DFT (LDA) run on polar orthorhombic HfO2 (space group 29) with cation-site Al at 6.25% and compensating O vacancies on 1.56% of the O sublattice, biaxially strained (0%) (111) film, one Hf30Al2O63 special quasi-random supercell, monodomain state, direction 1 the long axis and direction 3 the polar axis, with P measured from fluorite (remark: not checked against measurements) finished: piezoelectric stress coefficient e33 = -1.36 C/m2, piezoelectric stress coefficient e31 = -1.14 C/m2, piezoelectric stress coefficient e32 = -1.44 C/m2, piezoelectric stress coefficient e15 = -0.18 C/m2, piezoelectric stress coefficient e24 = 0.91 C/m2
optB88-vdW//r2SCAN+rVV10 run on bare TiN(100), reaction Ru(EtCp)2 → C14H17Ru* + H* (by C-H scission, on the surface's metal atoms; Ru(EtCp)2 = bis(ethylcyclopentadienyl)ruthenium) at a full inhibitor layer of butanal (bound by butanal → C4H7O* + ½ H2; 5.6 per nm²), 1.78 nm² cell (remark: not checked against measurements) finished: reaction energy from the separated reactants to the adsorbed products = 2.01 eV
r2SCAN-D4//PBE0-D3(BJ) run on gas-phase reaction Ga(SiCl3)Cl2 → GaCl2 + SiCl3 (remark: not checked against measurements) finished: bond dissociation enthalpy, ΔH_298 = 254.4 kJ/mol
r2SCAN + Boltzmann transport with a constant mean free path run on CsCl-type PdLu, r2SCAN-relaxed structure (remark: this method missed its lab check) finished: ordinary Hall coefficient for ω_cτ ≪ 1 at 295 K (R_H < 0 for electrons) = -0.739 ×10⁻¹⁰ m³/C
HSE06 ΔSCF on r2SCAN+rVV10 geometries run on hydroxylated m-ZrO2(001) slab with 7.5 bridge-bonded OH per nm² of surface, surface Zr atom (bonded to 7 O; 1.5 Å below the surface's top heavy atom; one of 4 alike) (remark: its lab check passed, but had no case like this; its calibration, in a metal, may not carry over; less sure for a transition metal in a compound) finished: Zr 3d5/2 core ionization energy (vacuum-level reference, calibrated using one measured peak) = 186.81 eV
ωB97M-V//ωB97X-D3(BJ) run on gas-phase dissociative electron attachment e⁻ + SiMe3(SMe) → SiMe2(SMe)⁻ + CH3 (remark: not checked against measurements) finished: thermochemical threshold E_th(0 K) = 2.56 eV
HSE06 on r2SCAN geometries run on glassy InGaZnO4, O atom (bonded to 2 In and 2 Zn; 3.57 Å from the defect) at an O vacancy holding one H (charge +1; as H on metal; the missing O was bonded to 3 In and 1 Zn; nearest metals Zn at 1.8 Å, In at 2.1 Å, In at 2.4 Å, In at 2.5 Å and Ga at 3.6 Å) (remark: such values missed their lab check; a learned potential made the glass) finished: ¹⁷O NMR quadrupolar coupling parameter C_Q = 3.44 MHz
DFT-r2SCAN run on Cu in the Σ = 5 (210) symmetric tilt boundary of fcc Rh, tilt axis [001], sitting substitutionally on Rh positions, solute excess counted as 3.1 solute atoms per nm² finished: minimum Cu-Rh internuclear distance = 2.35 angstrom, Bader charge of the Cu solute = 0.20 e, normal expansion relative to the clean grain boundary = -0.09 angstrom
DFT-r2SCAN run on Pt segregated at the Σ5 (310)[001] symmetric tilt grain boundary in bcc Mo, solute at the most compressed Mo site of the GB, 1 atom per 0.78 nm² (remark: this method missed its lab check) finished: E_seg relative to a substitutional site in bulk Mo (negative if bound) = -0.04 eV
B3LYP-D4/C-PCM with no outer waters run on [SnF2(H2O)](aq), distorted trigonal pyramidal, singlet finished: d(Sn–F) = 2.053 angstrom, bond length R(Sn–OH₂) = 2.370 angstrom
RPBE on r2SCAN geometries run on MoSi2 [No. 139], diffusion of interstitial tantalum (remark: not checked against measurements) finished: E_m in the (001) plane = 1.59 eV, upper bound on the migration barrier for three-dimensional diffusion = 3.31 eV, true interstitial energy above the ground-state configuration on a host lattice site = 0.31 eV, E_m for the direct interstitial mechanism, solute never residing on a host site = 1.29 eV
PBEsol ΔSCF on r2SCAN+rVV10 geometries run on bare Si(100) in the p(2×2) buckled-dimer reconstruction, surface Si atom (bonded to 3 Si, and to O of the adsorbate; 0.4 Å below the adsorbate-free surface's top heavy atom) beside reacted W(CO)6 (split into C5O5W (on Si) and CO (on Si)), 0.85 nm⁻² coverage (remark: its lab check passed, but had no case like this; other products may be lower) finished: Si 2p3/2 core ionization energy (relative to the vacuum level of the surface with no adsorbate, calibrated using one experimental peak) = 105.23 eV, silicon 2p3/2 core-electron binding energy shift (ΔCEBE) from the same level in the substrate = 0.89 eV
r2SCAN+rVV10 run on TiO2 with an amorphous structure, one H2O molecule, in the limiting constriction of one cell, whose centre lies 2.04 Å from the nearest atom of the undistorted network, shortest contact 1.59 Å for H···O (remark: not checked against measurements; a learned potential made the glass; for the intact gas, which may also react with the glass; the gas only turns or shifts at the saddle; a lower path may be missing) finished: activation energy for permeation, from the gas phase to the top of the easiest path through the glass = 1.40 eV, diffusion barrier (highest point on the lowest-barrier path through the glass, relative to the lowest-energy site) = 1.98 eV, zero-point energy correction to the permeation barrier = 0.12 eV
r2SCAN-D4//ωB97X-D3(BJ) run on unimolecular gas-phase decomposition of BH(NH3) to BH + NH3 (remark: not checked against measurements; a ground state's spin is unsure) finished: bond dissociation energy D_0 = 1.15 eV
harmonic transition-state theory on optB88-vdW//rev-vdW-DF2 run on the reaction CH2C(C)CH2* → CH2CCH2* + C* on Mo/N-terminated β-Mo2N(001) (remark: the same calculation in rev-vdW-DF2 missed its lab check on barriers) finished: log10 of the forward rate constant in s⁻¹ at 200 °C = -6.1, log10 of the forward rate constant in s⁻¹ at 300 °C = -2.6, log10 of the forward rate constant in s⁻¹ at 400 °C = -0.2, base-10 logarithm of the per-site reverse rate constant in s⁻¹ at 300 °C and unit coverages = -5.7
HSE06 at r2SCAN's lattice run on monoclinic HfO2 [P21/c], F on O's site next to interstitial N, charge 0, at a 3-fold site of O, C1 symmetry, local vibrational mode: the only one, mainly a stretch of O-N (remark: its lab check passed, but had no case like this) finished: vibrational frequency in the harmonic approximation = 940 cm⁻¹